Crystal, Case, Method, Remark, "E⊥ in the film (normal to the film plane, negative if opposing P) [MV/cm]"
(001)-oriented polar orthorhombic Hf0.5Zr0.5O2 (space group Pca2_1) between short-circuited (110)-oriented tungsten electrodes, "8-cation-layer monodomain film, cation-ordered, sharp interfaces, bcc W electrodes strained to the film lattice, 1/2 excess F per terminal cation at the top interface, P referenced to cubic fluorite and directed away from the top electrode", PBEsol on r2SCAN+rVV10 geometries, not checked against measurements, 3.5
polar o-phase (Pca21) Hf0.5Zr0.5O2(001) with ZrN(110) top and bottom contacts shorted together, "tFE = 8 cation layers, ordered cations, B1-ZrN strained to the FE lattice, abrupt monodomain model, P vs. cubic fluorite", r2SCAN+rVV10, not checked against measurements; the electrode is strained by up to 6.4%; an electrode reconstructed, -1.4
shorted capacitor of tetragonal (P4mm) BaTiO3 (001) on SrO-ended SrRuO3(001) and under TiN(001), "17 cation planes thick, ending in TiO2, cubic perovskite SrRuO3 and rock-salt TiN strained to fit the film, abrupt single-domain model, polarized away from the top interface", r2SCAN+rVV10, "not checked against measurements; the top electrode is strained by up to 6.1%; sensitive to the k-mesh; sensitive to spin; a band edge is near the Fermi level in r2SCAN+rVV10, so carriers may spill into the film", 0.1
a shorted capacitor of polar (Pca21) Hf0.5Zr0.5O2 (001) between Ta-ended TaN(111) electrodes, "8 cation planes thick, ordered alloy, rock-salt TaN strained to fit the film, abrupt single-domain model, polarization counted from cubic fluorite, with 1/2 O removed and 1/2 N added for each outermost cation at its top interface, polarized toward the top interface", r2SCAN+rVV10, "not checked against measurements; an electrode reconstructed; a band edge is near the Fermi level in r2SCAN+rVV10, so carriers may spill into the film", -4.4
"w-Al0.75Y0.25N(0001) capacitor (Mo(110) electrodes, shorted, V = 0)", "8 cation planes thick, ordered alloy with zigzag chains of the minority cation, bcc Mo strained to the film, single domain", PBEsol on r2SCAN+rVV10 geometries, not checked against measurements; the electrode is strained by up to 5.1%; an interface reacted, 3.8
short-circuited TiN(111)/Hf0.5Zr0.5O2(001)/TiN(111) capacitor with a polar Pca2_1 film and Ti-terminated electrodes, "8 cation planes thick, ordered alloy, rock-salt TiN strained to fit the film, abrupt single-domain model, polarization counted from cubic fluorite, with 1/2 O added and 1/2 H added for each outermost cation at its top interface, polarized toward the top interface", r2SCAN+rVV10, not checked against measurements, 0.3
a shorted capacitor of polar (Pca21) Hf0.5Zr0.5O2 (001) between Mo(110) electrodes, "8 cation planes thick, ordered alloy, bcc Mo strained to fit the film, abrupt single-domain model, polarization counted from cubic fluorite, with 1/2 O added for each outermost cation at its top interface, polarized away from the top interface", r2SCAN+rVV10, not checked against measurements, 0.7
(111)-oriented polar orthorhombic ZrO2 (space group Pca2_1) between short-circuited (0001)-oriented ruthenium electrodes, "6 cation planes thick, hcp Ru strained to fit the film, abrupt single-domain model, polarization counted from cubic fluorite, with 1/2 O added for each outermost cation at its top interface, polarized toward the top interface", RPBE on r2SCAN+rVV10 geometries, not checked against measurements, 3.2
polar o-phase (Pca21) Hf0.5Zr0.5O2(001) with NbN(110) top and bottom contacts shorted together, "tFE = 8 cation layers, ordered cations, B1-NbN strained to the FE lattice, abrupt monodomain model, P vs. cubic fluorite", TASK on r2SCAN+rVV10 geometries, not checked against measurements, -9.4
a shorted capacitor of polar (Pca21) HfO2 (001) between Ni-ended NiSi2(001) electrodes, "8 cation planes thick, fluorite-type NiSi2 strained to fit the film, abrupt single-domain model, polarization counted from cubic fluorite", LDA on r2SCAN+rVV10 geometries, not checked against measurements; the electrode is strained by up to 6.7%, 2.9
(0001)-oriented wurtzite Al0.86Sc0.14N between short-circuited nitrogen-terminated VN(111) electrodes, "tFE = 8 cation layers, ordered alloy (minority-cation zigzag chains), B1-VN strained to match the FE, single domain, abrupt electrode/FE interfaces", RPBE on r2SCAN+rVV10 geometries, not checked against measurements; an electrode reconstructed, 0.8
shorted capacitor of wurtzite Al0.67Sc0.33N (0001) on Pt(111) and under Ti(0001), "8 cation planes thick, ordered alloy with zigzag chains of the rarer cation, fcc Pt and hcp Ti strained to fit the film, single domain, polarized away from the top interface", PBEsol on r2SCAN+rVV10 geometries, not checked against measurements; an electrode reconstructed; an interface reacted, 6.1
short-circuited IrO2(100)/Hf0.5Zr0.5O2(001)/IrO2(100) capacitor with a polar Pca2_1 film and O-terminated electrodes, "8 cation planes thick, ordered alloy, rutile IrO2 strained to fit the film, abrupt single-domain model, polarization counted from cubic fluorite, with 1/2 N added for each outermost cation at its top interface, polarized away from the top interface", RPBE on r2SCAN+rVV10 geometries, not checked against measurements; an electrode reconstructed, -7.2
(0001)-oriented wurtzite Al0.86B0.14N between short-circuited nitrogen-terminated TaN(111) electrodes, "8 cation layers thick, ordered alloy with zigzag minority-cation chains, rock-salt TaN strained to match the film, single domain", RPBE on r2SCAN+rVV10 geometries, not checked against measurements; an electrode reconstructed; an interface reacted, 3.6
tetragonal PbZr0.5Ti0.5O3(001) thin film (space group P4mm) with palladium (001) top and bottom electrodes shorted together, "16 cation planes thick, ending in (Zr,Ti)O2 below and PbO above, ordered alloy, fcc Pd strained to fit the film, single domain, polarized toward the top interface", PBEsol on r2SCAN+rVV10 geometries, not checked against measurements; sensitive to the k-mesh; sensitive to spin, 0.8
a shorted capacitor of polar (Pca21) Hf0.5Zr0.5O2 (111) between Ru(0001) electrodes, "6 cation planes thick, ordered alloy, hcp Ru strained to fit the film, abrupt single-domain model, polarization counted from cubic fluorite, with Sr in place of all the outermost cations and 1 O removed for each outermost cation at its top interface, polarized toward the top interface", r2SCAN+rVV10, "not checked against measurements; rough, as the potential in the film isn't linear", 6.9